Computed values

HgZn₄STe₄ (space group F222) was studied in Stillinger-Weber (force field), where its average volume per atom equals 27.4 Å³ per atom.
Within DFT-PBEsol, the (001) surface of Pb2CdS3 (space group Immm) (18.2 Å film) is found to have a conduction band minimum below the vacuum level of 3.82 eV.
A neutral Ta-on-vanadium antisite in TaNb₄VC₃ (space group P3m1) (36-atom cell) was studied in DFT (r2SCAN), where its electronic density of states near the Fermi level (within about 0.4 eV) equals 0.395 states/eV per atom.
a (101)-oriented RhPd₅ surface (space group P4/mmm) (10.6 Å film) was studied in DFT (LDA) (remark: doubtful: it includes the strain energy of another functional's geometry), where its specific surface energy equals 2.28 J m-2.